Calculated properties

We ran RPBE ΔSCF on r2SCAN+rVV10 geometries on a surface Ru atom (bonded to 6 Al and 4 Ru, and to Cl of the adsorbate; 0.1 Å above the adsorbate-free surface's top heavy atom; one of 3 alike) beside reacted GeCl4 (split into ClGe (on Ru) and 3 × Cl (on Al and Ru)) on pristine RuAl(110) (adsorbate coverage of 1.00 per nm²) (remark: its lab check passed, but had no case like this; its calibration, in a metal, may not carry over; other products may be lower) and found that its Ru 3d5/2 binding energy (referenced to the Fermi level, calibrated to one measured line) is 278.72 eV.
We ran scalar-relativistic r2SCAN on an isolated pair of neutral B and I atoms (lowest electronic state found, the interaction energy over the bare nuclei's repulsion) (remark: not checked against measurements) and found that its screening function at an interatomic distance of 0.2 Å is 0.269, its screening function at an interatomic distance of 0.25 Å is 0.210, its screening function at an interatomic distance of 0.3 Å is 0.166, its screening function at an interatomic distance of 0.35 Å is 0.135, its screening function at an interatomic distance of 0.4 Å is 0.112 and its screening function at an interatomic distance of 0.45 Å is 0.0937.
We ran transition-state theory on HSE06-D3(BJ)//r2SCAN+rVV10 on the reaction O-GaEt2* + H2O → O-GaEt(OH)* + C2H6 (co-reactant's ligand exchange; following O-H* + GaEt3 → O-GaEt2* + C2H6; the grafted Ga is bonded to two O of the surface) on a-InGaZnO4 with 6.9 OH/nm² (slab model with a 1.16 nm² lateral cell) (remark: r2SCAN+rVV10 missed its lab check on barriers; a lower path may exist; one patch of a glass that a learned potential made) and found that its log10(rate/s⁻¹) per free site from the gas at 1 Torr, 100 °C is -5.5, its log10(rate/s⁻¹) per free site from the gas at 1 Torr, 200 °C is -4.0, its log10(rate/s⁻¹) per free site from the gas at 1 Torr, 300 °C is -3.0 and its log10(rate/s⁻¹) per free site from the gas at 1 Torr, 400 °C is -2.3.
We ran r2SCAN with HSE06 band edges + a hydrogenic model with r2SCAN's band mass on a Te-on-As substitution in cubic AlAs (remark: this method missed its lab check) and found that its (+/0) charge transition level above the VBM is 2.05 eV and its (+/0) charge transition level below the CBM is 0.04 eV.